SnSiGe2 (space group R3m) / PBE / E_form 0.09 eV atom⁻¹